{"formula": "BeCdHg6Se8", "sg": "P-42m", "case": "neutral Hg vacancy (site 3 of 3), 32-atom cell, from the pure elements", "xc": "TM", "remark": "doubtful: it includes the strain energy of another functional's geometry", "defect formation energy [eV]": 1.5}
{"formula": "Zn₃MgSi₂O₈", "sg": "C2, #5", "case": "neutral Zn vacancy defect (VZn) (site 1 of 2), 28-atom host supercell, chemical potentials taken from the elemental phases", "xc": "SCAN+rVV10", "remark": "doubtful: it includes the strain energy of another functional's geometry", "defect formation energy [eV]": 7.1}